First-principles data

We ran AFQMC on cohesion (with the RPA's size correction) on SrBe₃O₄ (P6̄2c, hexagonal) and found that its AFQMC atomization energy per atom is 5.936 eV atom⁻¹ and its relative correlation contribution to the cohesive energy is 26 %.
When AgAsO2 (C2) is calculated with AFQMC on cohesion (with the RPA's size correction), the AFQMC atomization energy per atom is 3.748 eV atom⁻¹ and the relative correlation contribution to the cohesive energy is 57 %.
We ran AFQMC on cohesion (with the RPA's size correction) on MgAl₂Se₂S₂ (R3̄m, rhombohedral) and found that its AFQMC atomization energy per atom is 4.182 eV atom⁻¹ and its relative correlation contribution to the cohesive energy is 33 %.
We ran AFQMC on cohesion (with the RPA's size correction) on KBiO₂ (C2/c, monoclinic) and found that its AFQMC atomization energy per atom is 3.736 eV atom⁻¹ and its relative correlation contribution to the cohesive energy is 58 %.
When In₂Ti₂O₇ (C2/m, monoclinic) is calculated with AFQMC on cohesion (with the RPA's size correction), the AFQMC atomization energy per atom is 5.64 eV atom⁻¹ and the relative correlation contribution to the cohesive energy is 42 %.
When SrZrN2 (I41/amd) is calculated with AFQMC on cohesion (with the RPA's size correction), the AFQMC atomization energy per atom is 5.677 eV atom⁻¹ and the relative correlation contribution to the cohesive energy is 46 %.
When MgGa₂SnN₄ (I4̄, tetragonal) is calculated with AFQMC on cohesion (with the RPA's size correction), the AFQMC atomization energy per atom is 4.35 eV atom⁻¹ and the relative correlation contribution to the cohesive energy is 48.5 %.
When K2TeS4 (P1) is calculated with AFQMC on cohesion (with the RPA's size correction), the AFQMC atomization energy per atom is 2.933 eV atom⁻¹ and the relative correlation contribution to the cohesive energy is 52 %.
We ran AFQMC on cohesion (with the RPA's size correction) on Na₂O₂ (P6̄2m, hexagonal) and found that its AFQMC atomization energy per atom is 3.16 eV atom⁻¹ and its relative correlation contribution to the cohesive energy is 53 %.
We ran AFQMC on cohesion (with the RPA's size correction) on SrCu2S2 (P-3m1) and found that its AFQMC atomization energy per atom is 4.05 eV atom⁻¹ and its relative correlation contribution to the cohesive energy is 42 %.
When anti-Ruddlesden–Popper Ba₄As₂O is calculated with AFQMC on cohesion (with the RPA's size correction), the AFQMC atomization energy per atom is 4.01 eV atom⁻¹ and the relative correlation contribution to the cohesive energy is 40.6 %.
We ran AFQMC on cohesion (with the RPA's size correction) on Ag₂HgSiTe₄ (I4̄2m, tetragonal) and found that its AFQMC atomization energy per atom is 2.689 eV atom⁻¹ and its relative correlation contribution to the cohesive energy is 56 %.
When nordenskiöldine (CaSn(BO₃)₂) is calculated with AFQMC on cohesion (with the RPA's size correction), the AFQMC atomization energy per atom is 6.049 eV atom⁻¹ and the relative correlation contribution to the cohesive energy is 31 %.
We ran AFQMC on cohesion (with the RPA's size correction) on BaBe₂P₂ (I4/mmm, tetragonal) and found that its AFQMC atomization energy per atom is 4.08 eV atom⁻¹ and its relative correlation contribution to the cohesive energy is 38 %.
We ran AFQMC on cohesion (with the RPA's size correction) on stannite CuZn2InS4 (I-42m) and found that its AFQMC atomization energy per atom is 3.476 eV atom⁻¹ and its relative correlation contribution to the cohesive energy is 41 %.
When β-PbF₂ is calculated with AFQMC on cohesion (with the RPA's size correction), the AFQMC atomization energy per atom is 4.18 eV atom⁻¹ and the relative correlation contribution to the cohesive energy is 40 %. In experiments on PbF2 (phase not stated), the cohesive energy is 3.51 eV per atom (heats of formation).
When ZnGeO₃ ilmenite is calculated with AFQMC on cohesion (with the RPA's size correction), the AFQMC atomization energy per atom is 4.55 eV atom⁻¹ and the relative correlation contribution to the cohesive energy is 43 %.
We ran AFQMC on cohesion (with the RPA's size correction) on Ca₃SiBr₂ (C2/m, monoclinic) and found that its AFQMC atomization energy per atom is 3.54 eV atom⁻¹ and its relative correlation contribution to the cohesive energy is 32 %.
We ran AFQMC on cohesion (with the RPA's size correction) on calcite-type ScBO₃ and found that its AFQMC atomization energy per atom is 6.97 eV atom⁻¹ and its relative correlation contribution to the cohesive energy is 27 %.
We ran AFQMC on cohesion (with the RPA's size correction) on Ba2HCl2F (P4/nmm) and found that its AFQMC atomization energy per atom is 4.35 eV atom⁻¹ and its relative correlation contribution to the cohesive energy is 23 %.
We ran AFQMC on cohesion (with the RPA's size correction) on Rb₂CdF₄ (I4/mmm, tetragonal) and found that its AFQMC atomization energy per atom is 3.61 eV atom⁻¹ and its relative correlation contribution to the cohesive energy is 29.9 %.
We ran AFQMC on cohesion (with the RPA's size correction) on In₂TeS₄ (I4/m, tetragonal) and found that its AFQMC atomization energy per atom is 3.30 eV atom⁻¹ and its relative correlation contribution to the cohesive energy is 52.4 %.
We ran AFQMC on cohesion (with the RPA's size correction) on Ca₂SBr₂ (P3̄m1, trigonal) and found that its AFQMC atomization energy per atom is 4.281 eV atom⁻¹ and its relative correlation contribution to the cohesive energy is 25 %.
When stannite CuZn₂GaSe₄ is calculated with AFQMC on cohesion (with the RPA's size correction), the AFQMC atomization energy per atom is 3.227 eV atom⁻¹ and the relative correlation contribution to the cohesive energy is 43 %.
When RaSrNI (R3̄m, rhombohedral) is calculated with AFQMC on cohesion (with the RPA's size correction), the AFQMC atomization energy per atom is 3.542 eV atom⁻¹ and the relative correlation contribution to the cohesive energy is 50 %.
When double perovskite Ba₂YSbO₆ (Fm3̄m, cubic) is calculated with AFQMC on cohesion (with the RPA's size correction), the AFQMC atomization energy per atom is 5.748 eV atom⁻¹ and the relative correlation contribution to the cohesive energy is 38 %.
When Ag₂AlBO₄ (I4̄, tetragonal) is calculated with AFQMC on cohesion (with the RPA's size correction), the AFQMC atomization energy per atom is 5.19 eV atom⁻¹ and the relative correlation contribution to the cohesive energy is 35 %.
We ran AFQMC on cohesion (with the RPA's size correction) on Li2CaGeSe4 (I-42m) and found that its AFQMC atomization energy per atom is 3.701 eV atom⁻¹ and its relative correlation contribution to the cohesive energy is 36 %.
When cubic BAs is calculated with AFQMC on cohesion (with the RPA's size correction), the AFQMC atomization energy per atom is 4.63 eV atom⁻¹ and the relative correlation contribution to the cohesive energy is 40 %.
When Al₂GeTe (I4̄2d, tetragonal) is calculated with AFQMC on cohesion (with the RPA's size correction), the AFQMC atomization energy per atom is 3.677 eV atom⁻¹ and the relative correlation contribution to the cohesive energy is 41 %.
When Li₂MgGeO₄ (Pmn2₁, orthorhombic) is calculated with AFQMC on cohesion (with the RPA's size correction), the AFQMC atomization energy per atom is 4.903 eV atom⁻¹ and the relative correlation contribution to the cohesive energy is 34 %.
We ran AFQMC on cohesion (with the RPA's size correction) on Mg₃NF₃ (Pm3̄m, cubic) and found that its AFQMC atomization energy per atom is 4.568 eV atom⁻¹ and its relative correlation contribution to the cohesive energy is 29 %.